Calculated properties

r2SCAN gives LaB$_2$ (space group P6/mmm) (ε$_{biax}$ = +3% in the (11$\bar{2}$0) plane) (remark: doubtful) an energy relative to the unstrained cell of 4.264 meV/atom. PBEsol gives SnSiGe$_2$ (space group P$\bar{4}$m2) ([001] axis strained uniaxially by +1.2%) an energy relative to the unstrained cell of 0.701 meV/atom and a uniaxial stress, positive in tension of 0.720 GPa. PET-OMat-S+D3(BJ) (machine-learned potential) predicts that NaNbO$_3$ (space group Pna2$_1$) (ε$_{biax}$ = +3% in the (001) plane) has an energy relative to the unstrained cell of 10.69 meV/atom and a mean in-plane stress, positive in tension of 4.703 GPa. PET-OMat-S (machine-learned potential) gives HfTiVN3 (space group P3m1) (+0.8% biaxial strain in the (10-10) plane) an energy relative to the unstrained cell of 1.744 meV/atom and a mean in-plane stress, positive in tension of 3.435 GPa.